[PET-OMat-S (machine-learned potential)] Y6MoO12 in R-3: Hill shear modulus = 65.60 GPa, Hill-averaged Young's modulus = 170.0 GPa, C11 = 220.4 GPa, C12 = 105.6 GPa, C13 = 87.82 GPa, C33 = 244.2 GPa